compound  case  functional  remark  result
MoCl5 on NH/Mo(321) at a precoverage of 10.8 NH/nm²  lateral cell area: 1.11 nm²  optB88-vdW//rev-vdW-DF2  the same calculation in rev-vdW-DF2 missed its lab check on clean surfaces; the layer rearranges into a higher form than its reference, and a lower one may exist  Ead (negative = bound) -3.61 eV
Hf(NEtMe)4 adsorbed on GaN(0001), with OH on three in four of the top Ga atoms and H2O on the rest  0.95 intact molecules per nm²  r2SCAN+rVV10  not checked against measurements; the slab has an unscreened polarization field; the surface is metastable, as it has a lower form  energy of adsorption, negative when adsorption is favorable -0.98 eV
RuCp2 adsorbed on Ge(100)-(2×1), with one SH and one H on each dimer, and every SH on the same side of the row  0.78 intact molecules per nm²  RPBE-D3//r2SCAN+rVV10  not checked against measurements  energy of adsorption, negative when adsorption is favorable -0.66 eV
MeOH adsorbed on Si(111), with one OH on each top Si atom  0.87 intact molecules per nm²  rev-vdW-DF2//r2SCAN+rVV10  not checked against measurements; an idealized termination  energy of adsorption, negative when adsorption is favorable -0.79 eV